Simulation summary

NbB2 (P6/mmm), O trapped at a vacancy of B / PBEsol on rescaled r2SCAN geometries (remark: not checked against measurements; the real crystal is probably full of vacancies, unlike this ideal one) / log₁₀ cv for 50% O trapping at 100 °C (cv in vacancies per host atom): -17.0 / log₁₀ cv for 50% O trapping at 400 °C (cv in vacancies per host atom): -9.9 / log₁₀ cv for 50% O trapping at 800 °C (cv in vacancies per host atom): -6.6
NbSi2 (P6222), O trapped at a vacancy of Si / PBEsol on rescaled r2SCAN geometries (remark: not checked against measurements) / log₁₀ cv for 50% O trapping at 100 °C (cv in vacancies per host atom): -23.8 / log₁₀ cv for 50% O trapping at 400 °C (cv in vacancies per host atom): -13.4 / log₁₀ cv for 50% O trapping at 800 °C (cv in vacancies per host atom): -8.7
hexagonal hafnium diboride (P6/mmm, hexagonal), bound O–vacancy pair, with the vacancy on the Hf site, / RPBE on rescaled r2SCAN geometries (remark: not checked against measurements) / log₁₀ cv for 50% O trapping at 100 °C (cv in vacancies per host atom): -26.1 / log₁₀ cv for 50% O trapping at 400 °C (cv in vacancies per host atom): -15.0 / log₁₀ cv for 50% O trapping at 800 °C (cv in vacancies per host atom): -9.9
trigonal diniobium nitride (P3̄1m, trigonal), bound O–vacancy pair, with the vacancy on the N site,, energetically preferred site on the N sublattice / RPBE on rescaled r2SCAN geometries (remark: not checked against measurements; includes the vacancy's move to another kind of site) / log₁₀ cv for 50% O trapping at 100 °C (cv in vacancies per host atom): -23.0 / log₁₀ cv for 50% O trapping at 400 °C (cv in vacancies per host atom): -12.9 / log₁₀ cv for 50% O trapping at 800 °C (cv in vacancies per host atom): -8.2